Computed values

Task: estimate the r2SCAN+rVV10 result for Co incorporated on the Al sublattice (Co_Al) in monoclinic AlCdAgTe3 (Cm) (sublattice concentration 1/6) (remark: doubtful: the moment doesn't fit the electron count, so bands are partly filled on this k-mesh).
Answer: net spin moment of the cell 3.029 μB and largest spin moment on one atom 2.329 μB